Simulation summary

Ca2AuGa (P4/mmm, #123), neutral point defect Au_Ca, 32 atoms/cell by SCAN+rVV10 → density of states within about 0.4 eV of the Fermi level 0.494 states/eV per atom
Ta10Nb (C2/m), (001) surface, 7.1 Å film by HSE12s → work function 3.81 eV
(001) K4InBr5 surface (I4/m, #87), 6.5 Å thick film by HISS → calculated smallest direct gap 4.875 eV
(010) NaSnF2Br surface (P21/m, #11), 8.1 Å thick film by DFT (LDA) → ionization potential 5.89 eV
HfFeAl5 (P4/mmm, #123), point defect Zn_Fe, sublattice concentration 1/4 by DFT-HSE06 → density of states within about 0.4 eV of the Fermi level 0.278 states/eV per atom
Sc3ZnAl3Si2 (P-62m) by DFT-PBEsol (remark: without LO-TO splitting) → highest zone-center phonon 348 cm-1
(100) MgNiSi surface (P4/nmm, #129), 3.8 Å thick film by WC → calculated band gap 0.00 eV
(11-20) zeta-V4C3 surface, 5.8 Å thick film by DFT-PBEsol → work function 3.96 eV